| formula | space group | system | theory | remark | migration energy in the (001) plane [eV] | upper bound on the migration barrier for three-dimensional diffusion [eV] | dissolution energy of In at the rate-limiting saddle point (reference: bulk indium) [eV] | relative energy of the true interstitial configuration, referenced to the most stable configuration with the atom on a host site [eV] | E_m for the direct interstitial mechanism, solute never residing on a host site [eV] |
|---|---|---|---|---|---|---|---|---|---|
| TaN (tantalum nitride) | No. 187 | In interstitial migration | RPBE on r²SCAN geometries | not checked against measurements | 3.99 | 4.21 | 18.31 | 0.97 | 3.19 |